Simulation summary

r²SCAN gives ScMg2Ga6 in P6/mmm a formation energy of -0.25 eV per atom. r²SCAN predicts that tetragonal barium ruthenium oxide (Ba4Ru3O10) in I4/mmm, no. 139 has a formation energy of -2.14 eV per atom. r²SCAN gives orthorhombic iridium silver boride (Ir4AgB3) in Pmmm, no. 47 an interband ε2 (0.5 eV) of 44, an interband ε2 (0.75 eV) of 32, an interband ε2 (1 eV) of 24, an interband ε2 (1.25 eV) of 21, an interband ε2 (1.5 eV) of 15 and an interband ε2 (2 eV) of 13. r2SCAN+rVV10 shifted to the HSE06 gap predicts that monoclinic cesium silver uranium selenide (Cs2Ag2USe4) in C2/m, no. 12 has a computed onset above band gap of 0.48 eV, an onset of direct absorption at 10 per μm of 2.76 eV, a direct absorption at 589 nm of 0.097 per μm and an efficiency of an ideal solar cell 0.5 μm thick by direct absorption of 11.1 %.